First-principles data

At the DD-PBE0 on HSE06 geometries level, a Pd_Zr center in baddeleyite (ZrO2) (charge -3, spin 1/2, about C1 symmetry, nucleus: O with 4 Zr at 2.10 to 2.31 Å, 4.59 Å from the atom with the most spin) shows a Fermi contact hyperfine coupling a_iso of ¹⁷O of -2.97 MHz, a ¹⁷O anisotropic HFCC A_aniso (A∥ = A_iso + 2A_aniso) of -0.81 MHz, a C_Q(¹⁷O) of -0.75 MHz and a N↑ − N↓ in the atom's Voronoi cell of 0.005 electrons.

At the HSE06 on r2SCAN+rVV10 geometries level, 2H-WS2 (P63/mmc) with a substitutional Se_S density of 7.7×10²⁰ cm⁻³ (2.08% of the S sublattice) (bulk layered compound, periodic impurities in the neutral charge state, lattice vectors from r2SCAN+rVV10 before doping, SOC off) (remark: not checked against measurements) shows a doped-to-undoped conduction band velocity ratio at the filling level for one electron per dopant, corrected for supercell band folding of 1, a Bloch spectral weight of the unfolded CB where E_F would lie if each dopant donated one electron of 99 %, a Se-derived fraction of the conduction band (CB) at the nominal Fermi level for one electron per impurity of 0.7 % and a replaced-atom character of the undoped conduction band at the energy corresponding to a filling of one electron per dopant of 0.5 %.

At the r2SCAN ΔSCF on HSE06 geometries level, an added F atom (bonded to 1 Al at 1.73 Å; 0.3 Å into the amorphous Al2O3 from the interface) at an O vacancy with added H and F (charge +2; 1.5 Å into the amorphous Al2O3 from the interface) in a stack of a-Al2O3-coated a-In3GaZn2O8 (remark: atoms' shifts narrowly missed their lab check; one small model of the interface; includes a wider rearrangement of the stack) shows a core-level F 1s binding energy (on a scale that puts the mean O 1s line of the amorphous Al2O3 at 531 eV, calibrated to one measured line of each element) of 685.59 eV.

At the RPBE on r2SCAN+rVV10 geometries level, a ferroelectric Pca2_1 HfO2(001) film sandwiched between W(110) electrodes under short-circuit conditions (8 cation planes thick, bcc W strained to fit the film, abrupt single-domain model, polarization counted from cubic fluorite, with 1/2 O removed for each outermost cation at its top interface, polarized toward the top interface) (remark: the same calculation in HSE06 missed its lab check) shows an electron Schottky barrier height with polarization pointing away from the interface of 1.60 eV, an E_C − E_F at the interface that the polarisation points towards of 1.38 eV, a hole barrier height for polarization directed away from the interface of 2.95 eV and a depth of the valence-band maximum below the electrode Fermi level (P toward the interface) of 3.18 eV.

According to ωB97M-V//ωB97X-D3(BJ), the gas-phase dissociation Mg(EtCp)(OH)⁻ → Mg(OH) + EtCp⁻ (remark: not checked against measurements; the ion is at best metastable) has a ΔE of dissociation at 0 K of 1.81 eV.

At the r2SCAN+rVV10 level, the polar Pca2₁ phase of Hf0.5Zr0.5O2 with 6.25 cat.% Er and compensating vacancies on 1.56% of O sites (in-plane cell vectors of the polar phase's (001) plane scaled by -2% biaxial strain, own orientation of lowest energy, one special quasi-random Hf15Zr15Er2O63 cell) (remark: not checked against measurements) shows a pseudocubic lattice parameter, shortest axis of 4.953 Å, a middle pseudocubic lattice parameter of 5.155 Å and a long-axis lattice parameter of the pseudocubic cell of 5.283 Å.

At the ωB97M-V/SMD//B3LYP-D4 level, TS1 for Si–Ge bond cleavage in Si(GeH3)2(OH)-GeH3 (SiGe cluster model) by aqueous NH2O⁻ (3 further explicit waters, etchant at 1 mol/L, associative path; at this point: Si-O forms and H transfer) shows a Wiberg bond index (WBI) for the Si-Ge bond to the departing group of 0.92, a charge of the central Si in Knizia's intrinsic atomic orbital scheme of 0.71 e, a net atomic charge of the leaving Ge from IAO population analysis of 0.17 e and a Wiberg bond index (WBI) for the incipient Si–O bond of 0.16.

According to r2SCAN ΔSCF on r2SCAN+rVV10 geometries, a Si atom (in SiH3; bonded to 3 H, and to Cl of the surface) of reacted Si2H6 (split into SiH3 (on Si) and ClH3Si (with Cl from the slab, with no bond to the surface)) on Cl-terminated Si(111) (one Cl per top-layer Si atom) (0.87 nm⁻² coverage) (remark: its lab check passed, but had no case like this; other products may be lower) has a Si 2p3/2 binding energy (referenced to the vacuum level of the adsorbate-free surface, calibrated to one measured line) of 107.02 eV, a ΔBE(Si 2p3/2) vs. the substrate peak of 1.95 eV, a Si 2p3/2 initial-state shift vs. the substrate line of -0.28 eV and a final-state component of the Si 2p3/2 CLS (referenced to the substrate line) of 2.23 eV.

According to HSE, a Re_Hf center in o-HfO2 [Pca2_1] (each chemical potential set to the energy per atom of the pure element) (remark: an unsure finite-size correction; a hybrid suits this metal reservoir poorly; not checked against measurements) has an energy of formation for net charge -5 with the electron chemical potential at the VBM of 32.58 eV.

At the rev-vdW-DF2 level, SiBr2 adsorbed on tetragonal MoSi2(110) with mixed Mo/Si termination (remark: some starts fell apart, so it may be short-lived) shows a shortest Br–Mo bond length between adsorbate and surface of 2.62 Å, a shortest bond from adsorbate Si to surface Si of 2.37 Å, a shortest Si–Mo bond length between adsorbate and surface of 3.18 Å and a length of the Br–Si bond in the adsorbed state of 2.63 Å.

At the LAK on r2SCAN geometries level, a Zn atom (bonded to 4 O; 2.99 Å from the defect) at an O vacancy holding one H (charge -1; as H on metal; the missing O was bonded to 1 In and 3 Zn; nearest metals In at 1.5 Å, Zn at 1.8 Å, Zn at 1.9 Å, Zn at 2.2 Å and In at 3.3 Å) in In-Zn-O in the amorphous phase (In:Zn at. ratio 1:3) (remark: such values missed their lab check; a learned potential made the glass; it may ionize in a larger cell; metals trap two of the electrons, and in HSE06 such forms are almost never as stable as charge +1) shows a ⁶⁷Zn quadrupole coupling C_Q (eQV_zz/h) of -27.0 MHz.

At the r2SCAN+rVV10//rev-vdW-DF2 level, CH(ads) on Si-terminated t-WSi2(112) (Cl precoverage = 4.8 nm⁻²) (lateral cell area: 1.24 nm²) (remark: the same calculation in rev-vdW-DF2 missed its lab check on clean surfaces) shows an E_f (vs. CH4(g), H2(g)) of 0.92 eV.